crystal & system & functional & remark & work function with the adsorbate [eV] \\
\hline
uncovered (110) face of tungsten & adsorbed product of the step C5H5* → C5H4* + H* (earlier: Cp is adsorbed alone), coverage 0.88 per nm² & r2SCAN on r2SCAN+rVV10 geometries & the product may have lower forms & 4.34 \\